Calculated properties

When Sc3Hf4 [P63/m, #176] is calculated with r2SCAN, the lightness (L*) is 78, the colour parameter a* is -1, the CIELAB yellow-blue coordinate b* is -2 and the chroma (C*ab) is 2.

We ran r2SCAN on Mn2FeGe [P4/mmm] and found that its abs. cross section per particle volume (small sphere in water, 400–700 nm) is 14 μm²/μm³ and its abs. cross section per particle volume (small sphere in water, 700–1350 nm) is 4.0 μm²/μm³.

We ran r2SCAN on YFe3Co2 [P6/mmm, #191] and found that its ε2^inter(0.5 eV) is 63, its ε2^inter(0.75 eV) is 50, its ε2^inter(1 eV) is 34, its ε2^inter(1.25 eV) is 27, its ε2^inter(1.5 eV) is 23 and its ε2^inter(2 eV) is 21.

We ran r²SCAN+U on Bi2NiOsO8 [P-1, #2] and found that its mean Bader basin volume V_Bader of Bi is 18.0 Å^3, its mean Bader basin volume V_Bader of Ni is 9.2 Å^3, its mean Bader basin volume V_Bader of Os is 9.1 Å^3 and its mean Bader basin volume V_Bader of O is 14.4 Å^3.

We ran r2SCAN on Cu6TaVS8 [P-4m2, #115] and found that its me* (∥ ab) is 2.1 m0 and its conduction-band effective mass along c is 2.0 m0.

When Cs3(B12H12)I [R-3m, #166] is calculated with r2SCAN, the E(VB) − E(VB−1) is 0.00 eV.

We ran r2SCAN on EuDyPd2In4 [Amm2, #38] and found that its formation enthalpy is -0.73 eV/atom.

We ran r²SCAN shifted to the HSE06 gap on NaLiTeF6 [P42nm, #102] and found that its real part of the refractive index at 589 nm with the electric field perpendicular to c is 1.64 and its n (E ∥ c, λ = 589 nm) is 1.66.